ThTc<sub>3</sub>C [#221] by r²SCAN+rVV10 -> mean atomic volume 15.2 A^3/atom